Simulation summary

[r²SCAN] orthorhombic IrLaSb (space group Pnma), iridium-193 Mössbauer spectra: Ir quadrupole splitting = 1.65 mm/s, EFG V_zz (Ir) = 10.1 ×10²¹ V/m², quadrupole asymmetry parameter for iridium = 0.62
[r²SCAN+rVV10] film of I41/amd tin (110) on Pnma lanthanum yttrium oxide (001): interface dipole = 1.28 eV
[r²SCAN] tetragonal IrBa2O4 (space group P4/mmm), iridium-193 Mössbauer spectra: Ir quadrupole splitting = 7.79 mm/s, EFG V_zz (Ir) = 50.5 ×10²¹ V/m², quadrupole asymmetry parameter for iridium = 0.00
[r²SCAN + SOC] orthorhombic Al2Ni5Fe (space group Pbam): MAE density = 0.12 MJ/m³, magnetocrystalline energy = 0.065 meV per magnetic atom, magnetic anisotropy field H_K = 0.56 T, magnetic hardness parameter κ = 0.73, upper limit of the energy product = 55 kJ/m³